{"compound": "NaPbB5O9", "space_group": "P21/c", "method": "DFT (r2SCAN)", "⟨V_Bader⟩(Na) [Å3]": 8.8, "⟨V_Bader⟩(Pb) [Å3]": 23.6, "⟨V_Bader⟩(B) [Å3]": 1.4, "⟨V_Bader⟩(O) [Å3]": 15.1}
{"compound": "Mg4Sn2Bi", "space_group": "P21/m", "method": "DFT (r2SCAN)", "⟨V_Bader⟩(Mg) [Å3]": 8.9, "⟨V_Bader⟩(Sn) [Å3]": 46.3, "⟨V_Bader⟩(Bi) [Å3]": 45.0}
{"compound": "Ca2Ni3IrGe4", "space_group": "P-4m2", "method": "DFT (r2SCAN)", "⟨V_Bader⟩(Ca) [Å3]": 12.8, "⟨V_Bader⟩(Ni) [Å3]": 15.0, "⟨V_Bader⟩(Ir) [Å3]": 22.4, "⟨V_Bader⟩(Ge) [Å3]": 17.7}
{"compound": "InOF", "space_group": "P41212", "method": "DFT (r2SCAN)", "⟨V_Bader⟩(In) [Å3]": 12.1, "⟨V_Bader⟩(O) [Å3]": 15.1, "⟨V_Bader⟩(F) [Å3]": 13.9}
{"compound": "YScAl4", "space_group": "F-43m", "method": "DFT (r2SCAN)", "⟨V_Bader⟩(Y) [Å3]": 16.7, "⟨V_Bader⟩(Sc) [Å3]": 13.3, "⟨V_Bader⟩(Al) [Å3]": 21.1}
{"compound": "Y2Ni3GaSn4", "space_group": "P-4m2", "method": "DFT (r2SCAN)", "⟨V_Bader⟩(Y) [Å3]": 16.9, "⟨V_Bader⟩(Ni) [Å3]": 17.1, "⟨V_Bader⟩(Ga) [Å3]": 18.3, "⟨V_Bader⟩(Sn) [Å3]": 23.4}
{"compound": "Ba2MnSe4", "space_group": "Pnma", "method": "r2SCAN+rVV10", "⟨V_Bader⟩(Ba) [Å3]": 27.3, "⟨V_Bader⟩(Mn) [Å3]": 12.4, "⟨V_Bader⟩(Se) [Å3]": 33.7}
{"compound": "Sr3Ag8In3", "space_group": "C2/m", "method": "DFT (r2SCAN)", "⟨V_Bader⟩(Sr) [Å3]": 19.9, "⟨V_Bader⟩(Ag) [Å3]": 24.4, "⟨V_Bader⟩(In) [Å3]": 25.9}
{"compound": "RbMo6Se7", "space_group": "R-3", "method": "DFT (r2SCAN)", "⟨V_Bader⟩(Rb) [Å3]": 29.9, "⟨V_Bader⟩(Mo) [Å3]": 14.4, "⟨V_Bader⟩(Se) [Å3]": 30.9}
{"compound": "Nb4MoRh5", "space_group": "Pmmm", "method": "DFT (r2SCAN)", "⟨V_Bader⟩(Nb) [Å3]": 13.4, "⟨V_Bader⟩(Mo) [Å3]": 14.0, "⟨V_Bader⟩(Rh) [Å3]": 17.2}
{"compound": "Sc4In2O", "space_group": "I4/mmm", "method": "DFT (r2SCAN)", "⟨V_Bader⟩(Sc) [Å3]": 12.7, "⟨V_Bader⟩(In) [Å3]": 39.9, "⟨V_Bader⟩(O) [Å3]": 12.4}
{"compound": "Mg3PdCu2", "space_group": "P4/mmm", "method": "DFT (r2SCAN)", "⟨V_Bader⟩(Mg) [Å3]": 5.7, "⟨V_Bader⟩(Pd) [Å3]": 26.6, "⟨V_Bader⟩(Cu) [Å3]": 24.3}
{"compound": "Nb4MoRh", "space_group": "P2/m", "method": "DFT (r2SCAN)", "⟨V_Bader⟩(Nb) [Å3]": 15.7, "⟨V_Bader⟩(Mo) [Å3]": 18.2, "⟨V_Bader⟩(Rh) [Å3]": 19.9}
{"compound": "Pd7CuAu4", "space_group": "P-1", "method": "DFT (r2SCAN)", "⟨V_Bader⟩(Pd) [Å3]": 15.2, "⟨V_Bader⟩(Cu) [Å3]": 11.7, "⟨V_Bader⟩(Au) [Å3]": 17.1}
{"compound": "ordered AlSb0.5P0.5", "space_group": "I-42d", "method": "r2SCAN+rVV10", "⟨V_Bader⟩(Al) [Å3]": 7.9, "⟨V_Bader⟩(Sb) [Å3]": 45.1, "⟨V_Bader⟩(P) [Å3]": 36.6}
{"compound": "HfCuAu", "space_group": "P4/mmm", "method": "DFT (r2SCAN)", "⟨V_Bader⟩(Hf) [Å3]": 13.7, "⟨V_Bader⟩(Cu) [Å3]": 14.7, "⟨V_Bader⟩(Au) [Å3]": 21.6}
{"compound": "C12H14N2O3", "space_group": "P-1", "method": "r2SCAN+rVV10", "⟨V_Bader⟩(C) [Å3]": 8.7, "⟨V_Bader⟩(H) [Å3]": 6.3, "⟨V_Bader⟩(O) [Å3]": 16.8, "⟨V_Bader⟩(N) [Å3]": 9.2}
{"compound": "RhPdAuSn", "space_group": "F-43m", "method": "DFT (r2SCAN)", "⟨V_Bader⟩(Rh) [Å3]": 16.4, "⟨V_Bader⟩(Pd) [Å3]": 15.9, "⟨V_Bader⟩(Au) [Å3]": 17.7, "⟨V_Bader⟩(Sn) [Å3]": 15.7}
{"compound": "La4AuAl12", "space_group": "Im-3m", "method": "DFT (r2SCAN)", "⟨V_Bader⟩(La) [Å3]": 22.7, "⟨V_Bader⟩(Au) [Å3]": 34.6, "⟨V_Bader⟩(Al) [Å3]": 19.5}
{"compound": "MnCrWO6", "space_group": "P-1", "method": "r2SCAN+U", "⟨V_Bader⟩(Mn) [Å3]": 8.3, "⟨V_Bader⟩(Cr) [Å3]": 7.5, "⟨V_Bader⟩(W) [Å3]": 8.4, "⟨V_Bader⟩(O) [Å3]": 11.8}
{"compound": "TlCuTiTe3", "space_group": "P21/m", "method": "r2SCAN+rVV10", "⟨V_Bader⟩(Tl) [Å3]": 30.2, "⟨V_Bader⟩(Cu) [Å3]": 14.7, "⟨V_Bader⟩(Ti) [Å3]": 11.0, "⟨V_Bader⟩(Te) [Å3]": 35.4}
{"compound": "La6Bi3As2Te", "space_group": "C2/m", "method": "r2SCAN+rVV10", "⟨V_Bader⟩(La) [Å3]": 24.4, "⟨V_Bader⟩(Bi) [Å3]": 45.5, "⟨V_Bader⟩(As) [Å3]": 38.1, "⟨V_Bader⟩(Te) [Å3]": 42.4}
{"compound": "SrZn4", "space_group": "I4/mmm", "method": "DFT (r2SCAN)", "⟨V_Bader⟩(Sr) [Å3]": 19.3, "⟨V_Bader⟩(Zn) [Å3]": 20.2}
{"compound": "La3Ni6Ga2", "space_group": "Im-3m", "method": "DFT (r2SCAN)", "⟨V_Bader⟩(La) [Å3]": 22.2, "⟨V_Bader⟩(Ni) [Å3]": 14.3, "⟨V_Bader⟩(Ga) [Å3]": 17.2}
{"compound": "CoNiZn2", "space_group": "I4/mmm", "method": "DFT (r2SCAN)", "⟨V_Bader⟩(Co) [Å3]": 12.0, "⟨V_Bader⟩(Ni) [Å3]": 12.4, "⟨V_Bader⟩(Zn) [Å3]": 11.6}
{"compound": "Cu5F8", "space_group": "C2/m", "method": "r2SCAN+U", "⟨V_Bader⟩(Cu) [Å3]": 10.7, "⟨V_Bader⟩(F) [Å3]": 12.7}
{"compound": "Ni14IrGe", "space_group": "Amm2", "method": "DFT (r2SCAN)", "⟨V_Bader⟩(Ni) [Å3]": 10.6, "⟨V_Bader⟩(Ir) [Å3]": 15.8, "⟨V_Bader⟩(Ge) [Å3]": 11.7}
{"compound": "YAgAl", "space_group": "C2/m", "method": "DFT (r2SCAN)", "⟨V_Bader⟩(Y) [Å3]": 16.8, "⟨V_Bader⟩(Ag) [Å3]": 28.2, "⟨V_Bader⟩(Al) [Å3]": 19.6}
{"compound": "ordered Ba0.5Ca0.5Nb2O6", "space_group": "P4/mmm", "method": "DFT (r2SCAN)", "⟨V_Bader⟩(Ba) [Å3]": 20.6, "⟨V_Bader⟩(Ca) [Å3]": 12.7, "⟨V_Bader⟩(Nb) [Å3]": 8.8, "⟨V_Bader⟩(O) [Å3]": 14.6}
{"compound": "BaPd5Ag7", "space_group": "Imm2", "method": "DFT (r2SCAN)", "⟨V_Bader⟩(Ba) [Å3]": 23.9, "⟨V_Bader⟩(Pd) [Å3]": 17.9, "⟨V_Bader⟩(Ag) [Å3]": 18.1}
{"compound": "KYGeS3", "space_group": "P21/m", "method": "r2SCAN+rVV10", "⟨V_Bader⟩(K) [Å3]": 21.4, "⟨V_Bader⟩(Y) [Å3]": 14.2, "⟨V_Bader⟩(Ge) [Å3]": 17.8, "⟨V_Bader⟩(S) [Å3]": 33.0}
{"compound": "ordered Cd0.2Zn0.8Se", "space_group": "I-4m2", "method": "DFT (r2SCAN)", "⟨V_Bader⟩(Cd) [Å3]": 21.6, "⟨V_Bader⟩(Zn) [Å3]": 14.8, "⟨V_Bader⟩(Se) [Å3]": 31.6}